Within GGA-PBEsol, the (010) surface of Rb2In2As2O (C2/m) (10.7 Å film) is found to have an electron affinity of 3.34 eV. the rhombohedral CdZnSe2 (11-20) surface (R3m, No. 160) (10.3 Å film) was studied in HSE, where its electron affinity equals 3.91 eV. A 2D form of trigonal PbB2O3F2 (P31m, No. 157) (1 layer) was studied in HSE (remark: doubtful), where its electron affinity equals 7.03 eV. the monoclinic Ag2PdO2 (110) surface (C2/m, No. 12) (5.6 Å film) was studied in HSE, where its electron affinity equals 4.97 eV. the monoclinic MgZn3O4 (010) surface (P21/m, No. 11) (7.5 Å film) was studied in GGA-PBEsol, where its electron affinity equals 4.58 eV. Within HSE12s, a 2D form of GaAlSe3 is found to have an electron affinity of 4.36 eV. Within HLE16, the rhombohedral B2PSb (11-20) surface (R3m, No. 160) (6.9 Å film) is found to have an electron affinity of 5.38 eV. the cubic magnesium methanide (111) surface (Fm-3m, No. 225) (18.8 Å film) was studied in LDA, where its electron affinity equals 1.67 eV.